DFT results

| crystal | symmetry | method | Debye temperature from elastic constants [K] |
|---|---|---|---|
| TiSnS4 | P21/c | GGA-PBEsol | 368.1 |